Relaxed structures from a DFT study of WCl5 adsorbed on aminated monoclinic HfO2(001), with 3.8 bridging NH2 and 3.8 bridging OH per nm²

They can include metastable forms and reference structures, such as a clean host or a free molecule. Learned potentials proposed many of the starting structures, and made any amorphous part.

A slab (Cl5H24Hf32N8O64W, net moment 1 μB), relaxed in r2SCAN+rVV10 with the first 40 atoms held:
134
Lattice="10.179 0 0 0 10.3684 0 0 0 33" pbc="T T F"
H 4.284 1.05 5.001
H 9.373 1.047 5
H 4.287 6.232 5
H 9.374 6.232 5.001
H 3.098 2.048 5.49
H 8.188 2.046 5.488
H 3.101 7.231 5.486
H 8.187 7.23 5.488
N 3.767 1.36 5.815
N 8.857 1.359 5.814
N 3.769 6.543 5.813
N 8.856 6.543 5.814
O 4.429 3.962 6.258
O 9.518 3.962 6.258
O 4.428 9.146 6.258
O 9.518 9.146 6.258
H 0.518 0.019 6.366
H 5.608 0.019 6.365
H 0.519 5.203 6.365
H 5.607 5.203 6.369
O 1.145 0.739 6.639
O 6.234 0.739 6.64
O 1.146 5.925 6.638
O 6.234 5.923 6.642
Hf 2.993 4.974 7.156
Hf 8.082 4.974 7.157
Hf 2.992 10.159 7.157
Hf 8.082 10.158 7.157
Hf 5.071 2.413 7.383
Hf 10.161 2.412 7.382
Hf 5.071 7.597 7.383
Hf 10.16 7.596 7.383
O 1.775 3.385 7.637
O 6.864 3.384 7.637
O 1.775 8.568 7.637
O 6.864 8.569 7.637
O 3.574 1.24 8.471
O 8.664 1.239 8.471
O 3.574 6.424 8.47
O 8.663 6.423 8.471
O 4.039 3.896 8.768
O 9.127 3.893 8.773
O 4.04 9.079 8.776
O 9.129 9.084 8.778
O 0.779 1.693 9.33
O 5.877 1.686 9.327
O 0.782 6.877 9.327
O 5.872 6.876 9.321
Hf 2.465 2.775 9.65
Hf 7.557 2.772 9.659
Hf 2.461 7.966 9.661
Hf 7.55 7.965 9.655
Hf 4.708 0.216 10.111
Hf 9.793 0.223 10.12
Hf 4.691 5.412 10.101
Hf 9.787 5.405 10.104
O 1.316 4.295 10.362
O 6.407 4.3 10.353
O 1.328 9.496 10.367
O 6.415 9.482 10.383
O 3.132 1.331 11.046
O 3.126 6.521 11.044
O 8.218 6.525 11.036
O 8.21 1.333 11.084
O 3.616 3.842 11.315
O 8.707 3.838 11.333
O 3.634 9.028 11.339
O 8.717 9.037 11.336
O 0.344 0.867 12.025
O 5.44 0.867 12.007
O 0.337 6.05 11.999
O 5.436 6.061 11.99
Hf 7.144 4.958 12.237
Hf 2.051 4.947 12.259
Hf 2.076 10.133 12.29
Hf 7.15 10.131 12.302
Hf 4.259 2.38 12.693
Hf 9.363 2.379 12.741
Hf 4.293 7.585 12.727
Hf 9.399 7.606 12.698
O 0.848 3.496 13.043
O 5.966 3.478 13.014
O 0.941 8.61 12.987
O 6.016 8.621 13.026
O 2.705 1.286 13.613
O 2.718 6.454 13.601
O 7.829 6.453 13.583
O 7.747 1.26 13.721
O 3.169 3.93 13.881
O 8.237 3.935 13.908
O 3.223 9.134 13.933
O 8.324 9.125 13.929
O 4.967 1.81 14.659
O 9.999 1.83 14.71
O 4.995 6.933 14.716
O 10.07 6.968 14.707
Hf 6.684 2.802 14.913
Hf 1.647 2.748 14.984
Hf 1.715 7.928 14.965
Hf 6.793 7.897 14.955
Hf 3.735 5.37 15.222
Hf 8.874 5.412 15.155
Hf 8.862 0.21 15.329
Hf 3.749 0.25 15.329
O 0.511 9.607 15.535
O 5.602 9.509 15.591
O 5.626 4.447 15.663
O 0.468 4.433 15.766
H 1.117 10.331 15.885
H 6.244 5.157 15.988
O 2.171 1.177 16.074
H 1.112 5.137 16.054
O 7.457 6.332 16.122
O 2.301 6.377 16.119
O 7.301 1.293 16.311
H 5.988 9.994 16.334
N 2.966 3.78 16.525
N 8.013 8.944 16.552
N 2.904 8.988 16.568
N 8.029 3.678 16.715
H 9.014 3.438 16.84
H 8.741 8.291 16.829
H 3.637 3.092 16.862
H 3.572 8.323 16.942
H 7.831 4.473 17.321
H 2.464 4.08 17.355
H 7.556 9.184 17.429
H 2.38 9.33 17.368
Cl 4.765 1.127 17.659
Cl 9.641 1.115 17.691
W 7.309 2.043 18.107
Cl 5.856 3.673 18.872
Cl 7.089 0.227 19.494
Cl 8.701 3.144 19.647

A slab (Cl5H24Hf32N8O64W, net moment 1 μB), relaxed in r2SCAN+rVV10 with the first 40 atoms held:
134
Lattice="10.179 0 0 0 10.3684 0 0 0 33" pbc="T T F"
H 4.284 1.05 5.001
H 9.373 1.047 5
H 4.287 6.232 5
H 9.374 6.232 5.001
H 3.098 2.048 5.49
H 8.188 2.046 5.488
H 3.101 7.231 5.486
H 8.187 7.23 5.488
N 3.767 1.36 5.815
N 8.857 1.359 5.814
N 3.769 6.543 5.813
N 8.856 6.543 5.814
O 4.429 3.962 6.258
O 9.518 3.962 6.258
O 4.428 9.146 6.258
O 9.518 9.146 6.258
H 0.518 0.019 6.366
H 5.608 0.019 6.365
H 0.519 5.203 6.365
H 5.607 5.203 6.369
O 1.145 0.739 6.639
O 6.234 0.739 6.64
O 1.146 5.925 6.638
O 6.234 5.923 6.642
Hf 2.993 4.974 7.156
Hf 8.082 4.974 7.157
Hf 2.992 10.159 7.157
Hf 8.082 10.158 7.157
Hf 5.071 2.413 7.383
Hf 10.161 2.412 7.382
Hf 5.071 7.597 7.383
Hf 10.16 7.596 7.383
O 1.775 3.385 7.637
O 6.864 3.384 7.637
O 1.775 8.568 7.637
O 6.864 8.569 7.637
O 3.574 1.24 8.471
O 8.664 1.239 8.471
O 3.574 6.424 8.47
O 8.663 6.423 8.471
O 4.037 3.903 8.777
O 9.132 3.896 8.777
O 4.038 9.079 8.763
O 9.129 9.077 8.768
O 0.787 1.682 9.31
O 5.867 1.703 9.335
O 0.792 6.858 9.322
O 5.861 6.886 9.344
Hf 2.46 2.78 9.653
Hf 7.551 2.784 9.662
Hf 2.47 7.953 9.654
Hf 7.555 7.959 9.652
Hf 4.701 0.216 10.098
Hf 9.778 0.228 10.097
Hf 4.702 5.404 10.126
Hf 9.796 5.402 10.117
O 6.42 9.496 10.348
O 1.315 4.285 10.401
O 6.42 4.323 10.357
O 1.306 9.465 10.357
O 3.131 1.331 11.022
O 8.21 1.331 11.045
O 3.113 6.515 11.102
O 8.22 6.515 11.052
O 3.621 3.843 11.328
O 8.719 3.844 11.34
O 3.623 9.007 11.297
O 8.709 9.021 11.32
O 5.407 0.837 12.017
O 0.36 0.902 11.963
O 5.414 6.024 12.045
O 0.36 6.078 12.01
Hf 2.065 10.151 12.214
Hf 7.159 4.949 12.287
Hf 2.063 4.954 12.304
Hf 7.137 10.127 12.259
Hf 4.315 2.424 12.7
Hf 9.375 2.387 12.725
Hf 4.27 7.571 12.746
Hf 9.342 7.566 12.709
O 6.051 3.402 12.961
O 5.965 8.621 12.997
O 0.889 3.489 13.06
O 0.839 8.706 13.057
O 2.731 1.293 13.555
O 7.794 1.266 13.599
O 7.801 6.455 13.62
O 2.637 6.459 13.783
O 3.154 9.14 13.802
O 8.306 3.947 13.938
O 3.236 3.984 13.897
O 8.257 9.109 13.883
O 10.092 1.701 14.659
O 4.966 1.841 14.734
O 10.053 6.959 14.722
O 4.897 7.039 14.761
Hf 1.702 2.691 14.922
Hf 1.589 8.015 14.904
Hf 6.789 2.749 14.962
Hf 6.748 7.935 14.976
Hf 3.773 0.195 15.143
Hf 8.832 0.183 15.222
Hf 8.838 5.391 15.324
Hf 3.753 5.401 15.351
O 5.607 4.5 15.465
O 5.641 9.671 15.626
O 0.442 4.217 15.723
O 0.514 9.611 15.733
H 6.22 5.224 15.813
H 6.257 0.013 15.949
H 1.16 10.334 16.01
O 2.302 1.116 16.07
O 7.43 1.228 16.124
O 7.287 6.364 16.084
H 3.892 3 16.332
N 3.077 8.901 16.347
N 3.098 3.633 16.407
O 2.035 6.4 16.486
N 8.036 8.974 16.531
N 7.933 3.826 16.601
H 3.835 8.263 16.573
H 0.605 4.232 16.685
H 8.716 8.312 16.894
H 8.53 3.129 17.03
H 2.664 9.16 17.235
H 7.511 9.29 17.34
H 2.829 3.59 17.381
H 7.369 4.213 17.352
Cl 4.293 6.14 17.93
Cl 9.599 6.394 17.96
W 1.771 6.33 18.317
Cl 1.234 4.059 18.754
Cl 1.441 8.54 18.935
Cl 2.542 6.17 20.505
